bare W(110), HfCl4 adsorbed on a full inhibitor layer of benzotriazole (bound by benzotriazole → C6H5N3*; 2.0 per nm²), 1.48 nm² cell by transition-state theory on optB88-vdW//r²SCAN+rVV10 (remark: not checked against measurements; with estimated vibrations) → molecular desorption activation energy from the local Arrhenius slope at 250 °C 1.32 eV, common logarithm of k$_{des}$ in s⁻¹ for the molecularly adsorbed species leaving intact at 150 °C 2.5, common logarithm of k$_{des}$ in s⁻¹ for the molecularly adsorbed species leaving intact at 250 °C 5.6, common logarithm of k$_{des}$ in s⁻¹ for the molecularly adsorbed species leaving intact at 350 °C 7.6
tetragonal (P42/nmc) Hf0.5Zr0.5O2 with Eu on 18.8% of the cation sites and compensating vacancies on 4.69% of the O sites, stress-free, one quasi-random Hf13Zr13Eu6O61 cell by r2SCAN (remark: not checked against measurements; the tetragonal cell is distorted, and is tetragonal only on average; nearer to cubic than to tetragonal) → pseudocubic lattice parameter, shortest axis 5.161 Å, intermediate pseudocubic lattice constant 5.172 Å, longest pseudocubic lattice parameter 5.172 Å
elementary step *C$_2$H$_4$ → *CH$_2$CH + *H over Sc/Si-terminated ScSi(010) (lattice parameters ordered c < a < b) by harmonic transition-state theory on optB88-vdW//rev-vdW-DF2 (remark: the same calculation in rev-vdW-DF2 missed its lab check on barriers) → log10(k$_1$/s⁻¹), forward step, T = 200 °C 4.8, log10(k$_1$/s⁻¹), forward step, T = 300 °C 6.3, log10(k$_1$/s⁻¹), forward step, T = 400 °C 7.3, log10 k$_b$ (s⁻¹ per site, unit coverages) at 300 °C 5.7, log10 γ at 300 °C, γ = reaction probability per gas-surface collision -1.4
InGaZnO$_4$ with an amorphous structure, O atom (bonded to 1 In, 2 Ga and 1 Zn; 3.45 Å from the defect) at an O vacancy holding two H (charge +2; as one H on metal and a hydroxyl; the missing O was bonded to 2 In, 1 Ga and 1 Zn; nearest metals Ga at 2.0 Å, In at 2.2 Å, Zn at 2.5 Å, In at 2.5 Å and Zn at 3.2 Å) by HSE06 on r²SCAN geometries (remark: such values missed their lab check; a learned potential made the glass) → electric quadrupole coupling constant C_Q of the O-17 nucleus -2.90 MHz
Si, substitutional palladium atom, lowest-energy configuration for each charge state by HSE06 (remark: the spin is unsure) → V$_{rel}$ (q = -1, E$_F$ = VBM) -2.1 Å3, V$_{rel}$ (q = -1, E$_F$ = CBM) 0.8 Å3, lower bound over defect orientations of the formation energy change per unit tensile biaxial strain in the (001) plane, charge -1, Fermi level at VBM -108 meV/%, max. slope of formation energy vs. (001) biaxial tensile strain across orientational variants of the defect, q = -1, E$_F$ = VBM 78 meV/%, strain derivative of the defect formation energy for uniaxial stress along [110] (tensile strain positive), charge state -1, E$_F$ at the VBM, minimum over defect orientations -102 meV/%, upper limit over orientations of the formation energy vs. tensile strain slope, uniaxial stress along [110], charge -1, Fermi energy at the valence band edge 37 meV/%
breaking of the Si–C bond in Si(OH)$_3$-CH$_2$SiH$_3$ (model cluster for SiC or SiCO) by aqueous HF, dissociative route in 1 M etchant with 2 extra explicit solvent waters by DLPNO-CCSD(T)/CBS//B3LYP-D4 plus ωB97M-V/SMD solvation (remark: this method missed its lab check) → ΔG‡(25 °C, largest rise from reactants or any earlier minimum) 170.5 kJ mol⁻¹, decadic logarithm of the Eyring–Polanyi rate per bond in s⁻¹ at 25 °C with etchant at 1 mol dm⁻³ -17.1
gaseous Mo(CH2CHCHCH2)3 by PBE0-D3(BJ) → distance from the Mo centre to the nearest C ligand atom 2.224 Å, longest Mo–C distance, centre to ligand 2.371 Å, IAO charge on the central Mo 0.84 e, Bader charge of the central Mo atom 1.33 e
amorphous In-Ga-Zn-O (In:Ga:Zn = 1:3:2), In atom (neighbours O at 2.12, 2.15, 2.16, 2.24, 2.29 and 2.32 Å; nearest metal Ga at 3.02 Å; 2.46 Å from the defect) at interstitial H (charge +1; as a hydroxyl; nearest metals Zn at 2.4 Å, In at 2.5 Å, In at 2.8 Å, Ga at 2.9 Å and Zn at 2.9 Å) by LAK on r²SCAN geometries (remark: such values missed their lab check, which had only other elements; a learned potential made the glass) → ¹¹⁵In quadrupole coupling C_Q (eQV_zz/h) 174 MHz, electric field gradient asymmetry parameter 0.87
MoCl(g) + e⁻ → Mo⁻(g) + Cl(g) by CCSD(T)//ωB97X-D3(BJ) (remark: not checked against measurements) → 0 K thermochemical threshold energy 3.02 eV
HfCl$_3$ + Cl channel of gas-phase HfCl$_4$ dissociation by B2GP-PLYP-D3(BJ)//ωB97X-D3(BJ) (remark: not checked against measurements) → D_0 5.25 eV
free-standing ($\bar{1}$11) slab of monoclinic (P21/c) HfO$_2$ with 6 cation layers, bare, doped with 1 Si for Hf per 44 Å² cell, dopants in the outermost cation layer by PBEsol on r²SCAN+rVV10 geometries (remark: the same calculation in r2SCAN+rVV10 missed its lab check) → silicon segregation energy ΔE$_{seg}$ (zero at the film center, negative = more stable) -0.885 eV per Si
peroxide center from intrinsic hole trapping (q = +2) in amorphous indium-gallium-zinc oxide with a metal atom ratio of 2:1:2, on atoms within a few Å of an O site at the VBM, initially bonded to Zn (1.98 Å), In (2.13 Å) and In (2.14 Å) by DD-PBE0 (remark: a learned potential made the glass; not checked against measurements, and a related check on crystals missed; a single hole may be bound too weakly; one site in one model; includes a lasting rearrangement of the glass) → correlation energy U -0.86 eV
gaseous MnI3, name: manganese triiodide by r²SCAN-D4//ωB97X-D3(BJ) (remark: not checked against measurements; includes a large, rough spin-orbit shift; probably a little low, as the bonds to iodine come out too short) → vertical detachment energy of the anion 4.09 eV
the gas-phase dissociative ionization e⁻ + CuCp(OH2) → CuCp⁺ + H2O + 2 e⁻ by r²SCAN-D4//ωB97X-D3(BJ) (remark: not checked against measurements) → 0 K thermochemical threshold energy 8.37 eV
diamond-cubic Ge in Fd-3m, Mo on Ge's site, neutral, 2 unpaired electrons, 1e20 defects/cm³ by HSE06 (partly with r²SCAN force constants) + T-matrix and Boltzmann transport (remark: the same calculation in r2SCAN missed its lab check; leaves out scattering by the defect's spin or reorientation; from a small supercell, whose images affect the defect strongly) → phonon thermal conductivity at 200 K 61.1 W/(m K), phonon thermal conductivity at 400 K 33.5 W/(m K), phonon thermal conductivity at 600 K 23.2 W/(m K)
Si-N cleavage reaction in the SiN_x wet etch by aqueous H$_3$PO$_4$ (model cluster SiF$_3$-NHSiH$_3$), 3 additional explicit water molecules, 1 M etchant, associative mechanism by B3LYP-D4/C-PCM (remark: this method missed its lab check; ωB97M-V's Si-N barriers are far below those from measured etch rates) → ΔG(lower → upper point) at T = 25 °C using the barrier-determining pair from ωB97M-V 45.7 kJ mol⁻¹
a free-standing (-101) film of 5 cation layers cut from monoclinic (P21/c) Hf0.5Zr0.5O2, Hf and Zr in alternate planes, bare by r²SCAN+rVV10 (remark: not checked against measurements) → γ$_{surf}$ (mean of both faces) 1.76 J/m², ΔE$_{tot}$ w.r.t. the bulk P21/c phase 768.4 meV per cation, magnitude of the vacuum-level step across the film 0.05 eV
CCO(ads) → CO(ads) + C(ads) on Ru(10$\bar{1}$1) by harmonic transition-state theory on optB88-vdW//rev-vdW-DF2 (remark: the same calculation in rev-vdW-DF2 missed its lab check on barriers) → log10(k$_1$/s⁻¹), forward step, T = 200 °C 6.8, log10(k$_1$/s⁻¹), forward step, T = 300 °C 7.8, log10(k$_1$/s⁻¹), forward step, T = 400 °C 8.6, log10 k$_b$ (s⁻¹ per site, unit coverages) at 300 °C 0.2
TiSi$_2$ in Fddd, Pd on Ti's site at the stacking fault on (001), R = 1/4[110], b < a < c setting by r2SCAN → Bader charge of Pd at the site nearest the fault plane -0.60 e, d$_{NN}$(Pd), site closest to fault plane 2.59 Å, Q$_{Bader}$(Pd), far from the fault -0.60 e, d$_{NN}$(Pd) far from the fault 2.572 Å, relaxation volume Ω$_{rel}$ in the bulk-like region distant from the fault -0.4 Å3
monoclinic ZrO$_2$ in P2$_1$/c, cerium incorporated on the zirconium sublattice, chemical potentials referenced to the elemental phases by HSE06 (remark: a hybrid suits this metal reservoir poorly; not checked against measurements) → formation energy (E$_F$ = E$_g$/2) 0.33 eV, thermodynamically stable charge state at E$_F$ = E$_{VBM}$ + E$_g$/2 0.00 e, formation energy at the VBM for charge state +2 -0.82 eV, formation energy at the VBM for charge state 0 0.33 eV, formation energy at the VBM for charge state -1 3.90 eV
AlNi in Pm$\bar{3}$m, free-standing 0.61 nm thick (110) film, 3 atomic layers thick, top surface covered by an ordered nitrogen overlayer at 8.6 atoms nm⁻² by PBEsol on rescaled r²SCAN geometries → electronic density of states D(E$_F$) per atom of the conducting material 0.597 states/(eV atom)
wurtzite GaN in P63mc, interstitial Fe, charge +1, spin 3/2, about C3v symmetry, nucleus: Ga with 4 N at 1.94 to 1.97 Å, 4.06 Å from the atom with the most spin, mean of 3 alike by DD-PBE0 on HSE06 geometries → C$_Q$(⁶⁹Ga) 7.60 MHz, N↑ − N↓ in the atom's Voronoi cell 0.005 electrons
N at the coincidence interface of Ir(111) with N-terminated TiN(111), one solute atom per 1.02 nm², matched at 16:13 surface cells, rotated by 13.9°, TiN strained by 0.8% and 0.8% by PBEsol (remark: not checked against measurements; an idealized interface, with no sites tried inside the TiN) → lowest segregation energy, referenced to an interstitial site in bulk Ir (negative values favour segregation) -1.66 eV
bare α-Al2O3(0001), Al atom (bonded to 3 C, and to 3 O of the surface) of intact adsorbed AlMe3, coverage 0.73 per nm² by r²SCAN ΔSCF on r²SCAN+rVV10 geometries (remark: its lab check passed, but had no case like this; its calibration, in a metal, may not carry over; at best metastable, as a reacted form is lower) → binding energy E$_b$ of the aluminum 2p3/2 level with respect to the vacuum level of the surface without adsorbates (calibrated to one measured line) 79.88 eV